ZrNbCN (#156), Ta incorporated on the Zr sublattice (Ta(Zr)) (site 3 of 3), 1 in every 12 substituted by SevenNet-0 (machine-learned potential) -> substitution energy 0.42 eV
InGaSeTe, Pb substituting for In in a sheet, 1 in 9 by r²SCAN+rVV10 -> substitution energy 1.23 eV